When the (10-1) surface plane of calcium nickel iridium oxide (Ca2NiIrO6) (P2_1/c, no. 14) is calculated with r²SCAN (remark: may be polar), the surface formation energy is 1.4 J m⁻².
When the (120) surface plane of intermetallic Y3Au4Zn2 (Amm2, no. 38) is calculated with r²SCAN, the surface formation energy is 1.2 J m⁻².
When the (001) surface plane of sodium magnesium arsenide (NaMg4As3) (P4/mmm, no. 123) is calculated with r²SCAN (remark: may be polar), the surface formation energy is 0.6 J m⁻².
We ran r²SCAN on the (013) surface plane of Cr2CdSeS3 (Imm2, no. 44) (remark: may be polar) and found that its surface formation energy is 0.8 J m⁻².
We ran r2SCAN+rVV10 on the (11-26) surface of CdIn4As4Se (R3m) and found that its surface formation energy is 0.8 J m⁻².
We ran r²SCAN on the (10-11) surface plane of titanium aluminum carbide (Ti4AlC3) (P6_3/mmc, no. 194) and found that its surface formation energy is 2.3 J m⁻².
When the (11-20) surface plane of wurtzite cadmium sulfide is calculated with r²SCAN, the surface formation energy is 0.4 J m⁻².
When the (211) surface of ZrNiZn4 (Pmma) (no spin) is calculated with r²SCAN, the surface formation energy is 1.5 J m⁻².
When the (0001) surface plane of manganese cobalt gallium germanide (Mn6Co6Ga3Ge) (R-3m, no. 166) is calculated with r²SCAN, the surface formation energy is 1.8 J m⁻².
When the (101) surface of CuHg2GaS4 (I-42m) is calculated with r²SCAN, the surface formation energy is 0.3 J m⁻².
We ran r²SCAN on the (101) surface plane of rubidium copper sulfide (RbCu4S3) (P4/mmm, no. 123) and found that its surface formation energy is 0.3 J m⁻².
When the (102) surface plane of ZnAg2SiTe4 (I-4, no. 82) is calculated with r2SCAN+rVV10, the surface formation energy is 0.5 J m⁻².
We ran r²SCAN on the (010) surface plane of hafnium tantalum silicide (HfTa3Si2) (Fmm2, no. 42) and found that its surface formation energy is 2.9 J m⁻².
When the (31-1) surface of Bi2O2(SO4) (C2/c) is calculated with r²SCAN, the surface formation energy is 0.5 J m⁻².
When the (211) surface plane of intermetallic Hf2TcCo (Fm-3m, no. 225) is calculated with r²SCAN, the surface formation energy is 2.7 J m⁻².
When the (100) surface plane of niobium vanadium oxide (NbVO5) (Pnma, no. 62) is calculated with r²SCAN, the surface formation energy is 0.5 J m⁻².